Calculated properties

ScNbH2 (Pmmm, orthorhombic), +1.6% uniaxial strain along [100] / MACE-MPA-0 (machine-learned potential) / volume 11.6 Å^3/atom
Ru4Rh2CoCuAl8 (Cmmm, orthorhombic) / DFT (PBEsol) / formation energy from the elements -0.73 eV atom⁻¹